{"formula": "In₃Pt₂Y", "sg": "P6/mmm", "xc": "r2SCAN", "calculated band gap with spin-orbit coupling [eV]": 0.00}
{"formula": "Cu₃F₁₀Tl₄", "sg": "I4/mmm", "xc": "r2SCAN", "calculated band gap with spin-orbit coupling [eV]": 0.00}
{"formula": "Pt₃SiTh", "sg": "I4mm", "xc": "r2SCAN", "calculated band gap with spin-orbit coupling [eV]": 0.00}
{"formula": "Pt2Cu3Ga", "sg": "Pmm2", "xc": "r2SCAN", "calculated band gap with spin-orbit coupling [eV]": 0.00}
{"formula": "Ni2SbTe3", "sg": "C2/m", "xc": "r2SCAN", "calculated band gap with spin-orbit coupling [eV]": 0.00}
{"formula": "Al₂FeHf₂V", "sg": "Amm2", "xc": "r2SCAN", "calculated band gap with spin-orbit coupling [eV]": 0.00}
{"formula": "C₃Na₃O₉Y", "sg": "Ama2", "xc": "HSE06", "calculated band gap with spin-orbit coupling [eV]": 6.92}
{"formula": "Pd₂PtSe₄", "sg": "Imma", "xc": "HSE06", "calculated band gap with spin-orbit coupling [eV]": 0.00}